Formula	Symmetry	System	Theory	Result
β-trigermanium tetranitride	P6_3/m	under uniaxial strain of +0.75% in the [1-100] direction	PET-OMAD-S (machine-learned potential)	energy relative to the unstrained cell 0.429 meV/atom; uniaxial stress, positive in tension 1.536 GPa
trigonal ordered In0.5Al0.5Sb	P3m1	biaxially strained by -1.5% in the (0001) plane	PET-OMAD-S (machine-learned potential)	energy relative to the unstrained cell 4.191 meV/atom; mean in-plane stress, positive in tension -1.434 GPa